First-principles data

formula	symmetry	functional	remark	result
Sr₂Al₇GaS₁₄	P1	optPBE-vdW	doubtful	mh* (harmonic average over directions) 1.083 mₑ
NaLiZnTe2	P3m1	mBJ+SOC	-	mh* (harmonic average over directions) 0.539 mₑ
ordered Sn₀.₂₅Si₀.₇₅S₂	P4̄	DFT (PBEsol)	doubtful	mh* (harmonic average over directions) 1.233 mₑ
SrZnB₂O₅	C2	DFT (r2SCAN)	doubtful	mh* (harmonic average over directions) 2.711 mₑ
Ag₂PtF₆	R3̄	DFT (PBEsol)	doubtful	mh* (harmonic average over directions) 4.547 mₑ
Fr₂K₄I₄BrCl	Cm	rSCAN	doubtful	mh* (harmonic average over directions) 1.926 mₑ
MgCdHg₂Te₄	Pm	r²SCAN+D3(BJ)-ATM	-	mh* (harmonic average over directions) 0.190 mₑ
AgLiIn₂Se₄	I4̄	DFT (PBEsol)	-	mh* (harmonic average over directions) 0.377 mₑ; VRH shear modulus G 13.64 GPa; isotropic Young's modulus in the Voigt–Reuss–Hill (VRH) scheme 36.85 GPa; elastic modulus C11 51.20 GPa; elastic modulus C12 35.12 GPa
RbScC2S5O	P1	mBEEF	-	mh* (harmonic average over directions) 1.503 mₑ
half-Heusler ZrRuTe	-	WC	-	mh* (harmonic average over directions) 0.720 mₑ; VRH shear modulus G 65.51 GPa; isotropic Young's modulus in the Voigt–Reuss–Hill (VRH) scheme 172.2 GPa; elastic modulus C11 248.6 GPa; elastic modulus C12 107.0 GPa
Rb₄H₄TeSSe₂	Cm	DFT (r2SCAN)	-	mh* (harmonic average over directions) 0.998 mₑ
ZrSn₂O₆	P3̄1m	DFT (r2SCAN)	doubtful	mh* (harmonic average over directions) 1.367 mₑ
MgCu₂SiS₂Se₂	Fmm2	DFT (r2SCAN)	-	mh* (harmonic average over directions) 0.574 mₑ
Zr2N2O	I4/mmm	DFT (PBEsol)	doubtful	mh* (harmonic average over directions) 0.742 mₑ
Mg₆SeSTe₄	C2/m	DFT (PBEsol)	-	mh* (harmonic average over directions) 0.320 mₑ; VRH shear modulus G 35.61 GPa; isotropic Young's modulus in the Voigt–Reuss–Hill (VRH) scheme 87.93 GPa; Poisson's ratio from the Hill-averaged bulk and shear moduli 0.235; polycrystalline longitudinal sound velocity 4.754 km s⁻¹
NaAgPtBr₆	P312	DFT (r2SCAN)	doubtful	mh* (harmonic average over directions) 1.601 mₑ
NaLi2P	R3m	DFT (LDA)	doubtful	mh* (harmonic average over directions) 0.367 mₑ
RbCsS	F4̄3m	DFT (r2SCAN)	-	mh* (harmonic average over directions) 2.454 mₑ; VRH shear modulus G 6.02 GPa; isotropic Young's modulus in the Voigt–Reuss–Hill (VRH) scheme 16.08 GPa; elastic modulus C11 27.63 GPa; elastic modulus C12 10.54 GPa
CsLi₂AsBr₆	R3̄	DFT (PBEsol)	-	mh* (harmonic average over directions) 2.120 mₑ; VRH shear modulus G 6.93 GPa; isotropic Young's modulus in the Voigt–Reuss–Hill (VRH) scheme 17.74 GPa; elastic modulus C11 29.80 GPa; elastic modulus C12 8.88 GPa
Hg₃Te₂I₂	I2₁3	rSCAN	-	mh* (harmonic average over directions) 0.983 mₑ
PbSbO₂I	P2₁/m	mBEEF	doubtful	mh* (harmonic average over directions) 1.369 mₑ
Rb₂SrCd₂S₄	C2/m	DFT (PBEsol)	-	mh* (harmonic average over directions) 1.048 mₑ; VRH shear modulus G 14.47 GPa; isotropic Young's modulus in the Voigt–Reuss–Hill (VRH) scheme 36.70 GPa; Poisson's ratio from the Hill-averaged bulk and shear moduli 0.268; polycrystalline longitudinal sound velocity 3.359 km s⁻¹
Ba3Sb2S4Te2	R-3m	r²SCAN+rVV10	-	mh* (harmonic average over directions) 1.716 mₑ
PbTi₄O₉	C2	DFT (LDA)	-	mh* (harmonic average over directions) 2.743 mₑ
BeZnSnPbAs4	I-4	HSE12	-	mh* (harmonic average over directions) 0.119 mₑ
ordered GeSe₀.₅Te₀.₅	R3m	HLE17	-	mh* (harmonic average over directions) 0.463 mₑ
Ba2MnH7	Cm	HISS+SOC	doubtful	mh* (harmonic average over directions) 9.013 mₑ
LuScSi2O7	C2	DFT (LDA)	-	mh* (harmonic average over directions) 2.829 mₑ
Ba₂NI	R3̄m	GLLB-SC	-	mh* (harmonic average over directions) 1.855 mₑ
LaY2Tl3S3TeSe2	Cm	hybrid DFT (HSE06)	-	mh* (harmonic average over directions) 0.372 mₑ; mixing enthalpy with respect to Cm La₃Tl₃S₃TeSe₂ and Cm Y₃Tl₃S₃TeSe₂ 5.653 meV/atom
Mg₂GeSiP₄	I4̄	DFT (PBEsol)	-	mh* (harmonic average over directions) 0.335 mₑ; VRH shear modulus G 30.96 GPa; isotropic Young's modulus in the Voigt–Reuss–Hill (VRH) scheme 81.20 GPa; elastic modulus C11 114.0 GPa; elastic modulus C12 52.53 GPa
SnGe₂Te₆	C2/c	AM05	-	mh* (harmonic average over directions) 0.256 mₑ